{"compound": "triclinic GaKBr6", "space_group": "No. 1", "system": "in the RbGaBr6 lattice", "method": "HSEsol", "calculated smallest direct gap [eV]": 3.432}
{"compound": "orthorhombic AlHg2CuTe4", "space_group": "No. 31", "system": "-3% uniaxial deformation along [100]", "method": "GW (G0W0@HSE06)", "calculated smallest direct gap [eV]": 0.812, "median energy of the optical transitions [eV]": 4.148}
{"compound": "RbTlZn2P2", "space_group": "P-3m1", "method": "hybrid DFT (HSE06)", "calculated smallest direct gap [eV]": 1.660}
{"compound": "rhombohedral Tl4Sc4Te7Se", "space_group": "No. 160", "method": "r²SCANh", "calculated smallest direct gap [eV]": 1.055}